Computed values

BiS2 (C2/m); r²SCAN+rVV10; b-axis hole mass mh,b 0.50 m_e; mh at 7° to the (100) plane normal 1.1 m_e; hole band mass in a direction inclined at 7° to [001] 3.6 m_e
VZrRbF7 (Cmcm); r²SCAN+U; b-axis hole mass mh,b 4.9 m_e; mh* (∥ a) 16 m_e
C30H24CoN4O14 (P-1); r²SCAN+rVV10; effective mass of holes at an angle of 6° to [011] 34 m_e
PtTl2I4Br2 (C2/m); r²SCAN+rVV10; b-axis hole mass mh,b 0.53 m_e; hole effective mass along c 0.73 m_e; hole effective mass along a* 24 m_e
Cs2SiCl5F (I4mm); r²SCAN+rVV10; hole eff. mass (ab plane) 1.5 m_e
vanadium ferrite (C2/m); r²SCAN+U; mh at 3° to the (100) plane normal 2.9 m_e; b-axis hole mass mh,b 7.6 m_e; hole band mass in a direction inclined at 3° to [001] 10 m_e
CuAlSiSe4 (I-4); DFT (r2SCAN); hole eff. mass (ab plane) 2.0 m_e; hole effective mass along c 1.6 m_e
Zn2K2O3 (C2/m); DFT (r2SCAN); b-axis hole mass mh,b 0.77 m_e; effective mass of holes at 22° to the ab-plane normal 8.1 m_e; effective mass of holes at an angle of 2° to [10−1] 26 m_e
Ca4SiP4 (P4_2/nmc); DFT (r2SCAN); hole eff. mass (ab plane) 0.99 m_e; hole effective mass along c 4.1 m_e
UPdCsS3 (Cmcm); r²SCAN+rVV10; mh* (∥ a) 1.0 m_e; hole effective mass along c 3.5 m_e; b-axis hole mass mh,b 10 m_e
barium tellurate (Pbcn); DFT (r2SCAN); mh* (∥ a) 1.5 m_e; hole effective mass along c 2.6 m_e; b-axis hole mass mh,b 3.2 m_e
ThCaCl6 (R-3); r²SCAN+rVV10; hole eff. mass (ab plane) 6.3 m_e; hole effective mass along c 6.6 m_e